Calculations on the gas-phase ion-pair formation e⁻ + Mo(SiMe3)F5 → MoF5⁻ + SiMe3⁺ + e⁻ with B2GP-PLYP-D3(BJ)//ωB97X-D3(BJ) (remark: not checked against measurements; the neutral has a lower form) yield a thermochemical onset at 0 K of 4.46 eV.
With ωB97M-V//ωB97X-D3(BJ), we obtain for the CrOBr₂⁻ + O dissociation channel of electron attachment to an isolated CrO₂Br₂ molecule (remark: not checked against measurements; unsure, as CCSD(T) disagrees; the double hybrid and the other functionals disagree) a thermochemical onset at 0 K of 0.23 eV.
Calculations on the fragmentation of gaseous SeCl(SH) into SeCl and SH⁻ upon electron capture with CCSD(T)//ωB97X-D3(BJ) (remark: not checked against measurements) yield a thermochemical onset at 0 K of 0.10 eV.
Calculations on the gas-phase dissociative ionization e⁻ + SnCl3(StBu) → SnCl3 + StBu⁺ (rearranged) + 2 e⁻ with r²SCAN-D4//ωB97X-D3(BJ) (remark: not checked against measurements) yield a thermochemical onset at 0 K of 8.92 eV.
Calculations on the gas-phase dissociative ionization e⁻ + BCl2(NSi2H6) → BCl2 + NSi2H6⁺ (rearranged) + 2 e⁻ with B2GP-PLYP-D3(BJ)//ωB97X-D3(BJ) (remark: not checked against measurements) yield a thermochemical onset at 0 K of 11.55 eV.
Calculations on the ionizing collision of an electron with a free MoFCl₂ molecule producing MoCl₂ + F⁺ + 2e with r²SCAN-D4//ωB97X-D3(BJ) (remark: not checked against measurements) yield a thermochemical onset at 0 K of 22.82 eV.
Calculations on the ScCl⁻ + O dissociation channel of electron attachment to an isolated ScOCl molecule with PBE0-D3(BJ)//ωB97X-D3(BJ) (remark: not checked against measurements) yield a thermochemical onset at 0 K of 5.81 eV.
Calculations on the gas-phase dissociative electron attachment e⁻ + SbCl2(OEt) → SbCl(OEt)⁻ + Cl with CCSD(T)//ωB97X-D3(BJ) (remark: not checked against measurements) yield a thermochemical onset at 0 K of 2.01 eV.
Calculations on the gas-phase dissociative electron attachment e⁻ + RuO3 → RuO2 + O⁻ with r²SCAN-D4//ωB97X-D3(BJ) (remark: not checked against measurements) yield a thermochemical onset at 0 K of 3.54 eV.
With B2GP-PLYP-D3(BJ)//ωB97X-D3(BJ), we obtain for the gas-phase dissociative ionization e⁻ + GeCl3(OSiH3) → GeCl2(OSiH3)⁺ + Cl + 2 e⁻ (remark: not checked against measurements) a thermochemical onset at 0 K of 11.90 eV.
Calculations on the gas-phase ion-pair formation e⁻ + GaMe(CF3) → GaMe⁺ + CF3⁻ + e⁻ with CCSD(T)//ωB97X-D3(BJ) (remark: not checked against measurements) yield a thermochemical onset at 0 K of 7.52 eV.
With r²SCAN-D4//ωB97X-D3(BJ), we obtain for the ionizing collision of an electron with a free PO₂H molecule producing P(O)H + O⁺ + 2e (remark: not checked against measurements) a thermochemical onset at 0 K of 19.69 eV.